First-principles data

| crystal | case | method | result |
|---|---|---|---|
| [VF$_{4}$(H$_{2}$O)$_{2}$]⁻(aq) | octahedral coordination, spin triplet | B3LYP-D4/C-PCM with 12 explicit outer waters | mean bond length ⟨V–F⟩ 1.932 Å; average V–O$_{w}$ bond distance 2.091 Å; count of donated hydrogen bonds to outer-sphere water 4; number of hydrogen bonds donated to the solute by outer-shell water molecules 6 |
| aqueous species VOF(OH)(H$_{2}$O)$_{3}$⁺ | octahedral, spin multiplicity 1 | B3LYP-D4/C-PCM with 12 explicit outer waters | mean bond length ⟨V–F⟩ 1.822 Å; ⟨r(V–O$_{oxo}$)⟩ 1.572 Å; mean vanadium–oxygen distance for coordinated OH⁻ 1.751 Å; average V–O$_{w}$ bond distance 2.155 Å; count of donated hydrogen bonds to outer-sphere water 7; number of hydrogen bonds donated to the solute by outer-shell water molecules 3 |